r2SCAN-L predicts that BeZnGe₂As₄ in I4̄ (remark: doubtful: it includes the strain energy of another functional's geometry) has a heat of formation of -0.20 eV atom⁻¹.
PBEsol predicts that CaCrF₆ in R3̄m has a heat of formation of -2.96 eV atom⁻¹.
HSE06 gives Ta₃Sb₂ in R3̄m a heat of formation of -0.15 eV atom⁻¹.
r2SCAN+D4 predicts that RbKAgSb in Ama2 (remark: doubtful: it includes the strain energy of another functional's geometry) has a heat of formation of -0.45 eV atom⁻¹.
PBEsol predicts that PbAg₂SiS₃Se in P1 has a heat of formation of -0.41 eV atom⁻¹.
PBEsol predicts that In₄AlAs₄Sb in R3m has a heat of formation of -0.19 eV atom⁻¹.
PET-OMAD-S (machine-learned potential) predicts that Ga₂AlN₂P in P3m1 has a heat of formation of -0.52 eV atom⁻¹.
PBEsol predicts that Ga₂Al₂Bi₃Sb in C2 has a heat of formation of 0.04 eV atom⁻¹.
N12 gives InPO4 in I41/amd a heat of formation of -2.03 eV atom⁻¹.
MACE-MPA-0 (machine-learned potential) predicts that In₃BP₃As in Cm has a heat of formation of -0.01 eV atom⁻¹.
PBEsol predicts that VPd₆In in P4/mmm has a heat of formation of -0.39 eV atom⁻¹.
HSE06 gives Sr₂Sn₄Sb₃As in Cm a heat of formation of -0.49 eV atom⁻¹.
SevenNet-l3i5 (machine-learned potential) predicts that CeTeCl in P4/nmm has a heat of formation of -1.77 eV atom⁻¹.
r2SCAN predicts that BaAuSi2P3 in P21/m has a heat of formation of -0.56 eV atom⁻¹.
PBEsol predicts that Pt2Ni2AgIrAl6 in I4mm has a heat of formation of -0.69 eV atom⁻¹.
r2SCAN+rVV10 predicts that LuScSe₂ in P4/mmm has a heat of formation of -1.83 eV atom⁻¹.